First-principles data

Fr4Na4Te3Se (I4mm) (+2% uniaxial strain along [110]) was studied in HSE06, where its calculated band gap Eg equals 2.4 eV.
Within HSE06, monoclinic ordered Mo₀.₇₅W₀.₂₅O₃ (Pm) is found to have a calculated band gap Eg of 2.6 eV.